Mg2CdZnO4 (P4mm)
functional: DFT-PBEsol
lattice constant a: 3.107 Å
lattice constant c: 8.783 Å
density: 5.688 g/cm³
mean distance to the nearest neighbour: 2.095 Å
shortest distance from O to its first shell of neighbours: 2.030 Å
longest distance from O to its first shell of neighbours: 2.410 Å

ScYAl2O6 (R32, #155)
functional: DFT-PBEsol
lattice constant a: 5.191 Å
lattice constant c: 12.53 Å
density: 4.836 g/cm³
mean distance to the nearest neighbour: 1.931 Å
shortest distance from Al to its first shell of neighbours: 1.867 Å
longest distance from Al to its first shell of neighbours: 1.906 Å